low-density non-crystalline InGaZnO<sub>4</sub> (mass density 5.53 g/cm³), In atom (neighbours O at 2.07, 2.13, 2.13, 2.14 and 2.20 Å; nearest metal In at 3.21 Å; 2.72 Å from the defect) at an O vacancy holding one H (charge 0; as H on metal; the missing O was bonded to 4 In; nearest metals In at 2.1 Å, In at 2.2 Å, In at 2.6 Å, In at 2.7 Å and Ga at 3.6 Å)
functional: LAK on r2SCAN geometries
remark: a learned potential made the glass; this form is never the stable one in HSE06
net s spin on the atom (in its PAW sphere): -0.001 electrons
net p spin on the atom (in its PAW sphere): -0.001 electrons
net d spin on the atom (in its PAW sphere): 0.000 electrons